Ag₂Al₂SSe₃ [C2, monoclinic], F_{S} by r²SCAN with HSE06 band edges -> FWHM at 300 K of the luminescence from hole capture by a centre of charge -1 0.36 eV
zinc-blende mercury sulfide, Ag_{Hg} by r²SCAN+rVV10 with HSE06 band edges -> unpaired electron count at charge 0 1, unpaired electron count at charge -1 0.00
wurtzite boron phosphide, Ge_{B} by r²SCAN with HSE06 band edges -> charge-state transition level (+1/0) referenced to the VBM 1.65 eV, charge-state transition level (+1/0) under the CBM 0.06 eV
Co₅LaP₃ [Cmcm, orthorhombic], neutral V_{P}, 8f (0, 0.38, 0.54), under phosphorus-rich growth conditions by r2SCAN meta-GGA -> unrelaxed defect formation energy 4.37 eV, net magnetic moment change Δμ 0.8 μB
Ruddlesden-Popper Cu₂F₇K₃, (103) facet, terminated by F over a half layer of K and CuF by r2SCAN meta-GGA -> γ_surf 0.54 J/m^2
2H-copper aluminum oxide, Si_{Al}, defect formation energy minimized over growth conditions by r²SCAN with HSE06 band edges -> formation energy (charge +1, Fermi level at VBM) 0.28 eV, formation energy (charge 0, Fermi level at VBM) 3.66 eV, formation energy (charge -1, Fermi level at VBM) 7.42 eV
orthorhombic perovskite lanthanum gallate, Ga_{La} by r²SCAN with HSE06 band edges -> FWHM at 300 K of the luminescence from hole capture by a centre of charge -2 0.73 eV
Ga₂SeSi [I4̄2d, tetragonal], (101) facet, terminated by a half layer of Ga over Se by r2SCAN meta-GGA -> γ_surf 0.79 J/m^2
CaF2 [Fm-3m], O on F's site next to interstitial F by HSE06 hybrid DFT (remark: O_F–F_i(+1) has rearranged away from the named sites) -> charge-state transition level (+1/0) referenced to the VBM 1.68 eV, charge-state transition level (+1/0) under the CBM 7.78 eV
hexagonal germanium dioxide, Si_{Ge}–Si_{Ge} pair by HSE06 hybrid DFT -> μ_spin(q = 0) 0 μB
BBiS₄Sn [P2₁, monoclinic], Pb_{Bi}, defect formation energy minimized over growth conditions by r²SCAN+rVV10 with HSE06 band edges -> formation energy (charge +1, Fermi level at VBM) 0.83 eV, formation energy (charge -1, Fermi level at VBM) 1.24 eV
Mo3S4 [R-3], (11-20) surface, ending in S over MoS by r2SCAN meta-GGA -> scalar surface stress ½ Tr f (positive if tensile) 0.1 N/m
Al2BiAs [I-42d], (101) surface, ending in half a plane of Al over Bi by r²SCAN+rVV10 -> energy of filled surface states above the top of the valence band 0.71 eV, onset of empty surface states below the bulk CB edge 0.21 eV, scalar surface stress ½ Tr f (positive if tensile) 0.7 N/m
In2TeSe4 [I4/m], (101) surface, ending in Se over In by r²SCAN+rVV10 -> Δz of surface Se (positive away from the slab center) 0.26 Å
NH4Sn(SO4)F [P21/c], (100) surface, ending in F (out of HSF) over Sn, H, O, NHO2, HS (out of HSF) and H, from the bulk band edges by r²SCAN+rVV10 -> IP 6.25 eV
La2CuScTe5 [Cmc21], (010) surface, ending in Te over ScTe by r²SCAN+rVV10 -> γ_surf 0.47 J/m^2